DFT results

formula  symmetry  system  functional  remark  result
Ta₄WC₅  C2/m  (100) surface, film thickness 4.5 Å  r²SCAN  -  calculated band gap E_g 0.00 eV
Mg₂Cd₂ZnTe₅  Cm  point defect Sb_Te (site 1 of 5), 1-in-15 replacement  PET-OMat-S (machine-learned potential)  -  ΔE_sub 1.88 eV
NaCuMnSe₂  Cm  point defect Br_Se (next to 1 Cu and 3 Mn), 1-in-12 replacement  PBEsol  doubtful: it relaxed to a cell whose proportions differ from the given one's by over 8%  total spin moment m_s of the cell 0.024 Bohr magnetons; largest local magnetic moment (spin contribution) 3.875 Bohr magnetons
HfNb2VN4  P3m1  -  PBEsol  -  density of states within about 0.2 eV of the Fermi energy 0.244 states/eV per atom; G_Hill 184.5 GPa; polycrystalline Young's modulus (Hill) 463.8 GPa; c11 579.6 GPa; c12 186.2 GPa; c13 170.8 GPa
Pb₃CdSnTe₅  Cm  (010) surface, film thickness 6.7 Å  HISS  -  calculated band gap E_g 0.81 eV
Pb₁₂S₁₀TeSe  C2/m  -  HLE16  doubtful  orientationally averaged effective hole mass (harmonic average) 0.242 m_e
NbVAu10  C2/m  -  r²SCAN  not the ground state  mean atomic volume 17.5 A^3/atom
SrPtCuGa₂  P4/nmm  -  HSE06  -  density of states within about 0.4 eV of the Fermi energy 0.369 states/eV per atom
Zr₄CuC₂N  R3̄m  (112̄0) surface, film thickness 8.2 Å  r²SCAN  -  workfunction 3.00 eV
TaNb₂WS₈  R3m  point defect Ta_Nb[0] (site 2 of 2), 36-atom host supercell, chemical potentials taken from the elemental phases  r2SCAN+SOC  doubtful: it includes the strain energy of another functional's geometry  ΔE_f 0.01 eV
Cd₄Se₃S  P4̄3m  -  LDA  -  calculated band gap E_g 0.46 eV
Li₂Sr₂AsP  Pmc2₁  -  PET-OMAD-S (machine-learned potential)  -  formation enthalpy -1.02 eV/atom